Computed values

Task: estimate the r²SCAN+rVV10 result for initially clean Ir(100) after adsorption of 10.2 S atoms per nm² (surface area of 1.18 nm² per cell) (remark: from a provisional projection).
Answer: average S–Ir ICOHP of added S bonded to 4 Ir -2.72 eV and mean ICOBI per S–Ir bond, added S with 4 Ir neighbors 0.41